Calculated properties

compound  space group  system  theory  mean atomic volume [Å^3/atom]
tetragonal Zn2Cu4MnMg  #123  under biaxial strain of +1.5% in the (100) plane  PBEsol  13.1